* Si, substitutional germanium impurity next to carbon in an interstitial position, charge -1, Cs symmetry, local vibrational mode: the 2nd highest of 2: HSE06 at r2SCAN's lattice harmonic vibrational frequency (64-site supercell, single k-point) 872 cm^-1
* Os(0001) substrate with a pseudomorphic Pt coating: DFT-PBEsol (remark: the same calculation in r2SCAN+rVV10 missed its lab check on wetting; the program warned about an electronic state) first-layer binding energy per atom with respect to isolated gas-phase atoms (positive if bound) 7.08 eV
* Si vacancy near the interface of SiO2 on 4H-SiC(11-20), distance 2.3 Å from interface 1 into 4H-SiC: DFT-r2SCAN (remark: one site in one model; one charge is only metastable; the same calculation in HSE06 missed its lab check) (-2/-3) charge transition level above the VBM of 4H-SiC 2.70 eV
* O vacancy near the interface between monoclinic HfO$_2$(001) and amorphous SiO$_2$, HfO$_2$ on top, in monoclinic HfO$_2$, 1.5 Å from interface 1, at a 3-Hf coordinated site: DFT-HSE06 (remark: one site in one model; this method missed its lab check) optical level for charge +2 to +1, above the valence-band maximum of monoclinic HfO$_2$ 4.82 eV, lattice relaxation energy following the vertical +2 → +1 transition 1.43 eV, optical level for charge +1 to +2, above the valence-band maximum of monoclinic HfO$_2$ 2.01 eV, lattice relaxation energy following the vertical +1 → +2 transition 1.38 eV, mass-weighted displacement ΔQ between charge states +2 and +1 4.8 amu^½ Å